First-principles data

Compound	Case	Theory	Valence band edge of the top half of the slab, referenced to the vacuum level [eV]	CBM of the slab's upper half vs. vacuum [eV]
GaN(10-10) with 1.0 × 10¹⁴ NH2 cm⁻² replaced by F, starting from one NH2 per top Ga and one H per top N	0.99 nm² cell	r²SCAN+rVV10	-5.65	-2.79